Computed values

* F diffusion along the Σ5 (001) twist grain boundary in bcc Mo: r²SCAN (remark: this method missed its lab check) excess energy of F on a substitutional site over the most favorable F configuration there 0.44 eV, interstitial F energy relative to the most stable F site there 0.00 eV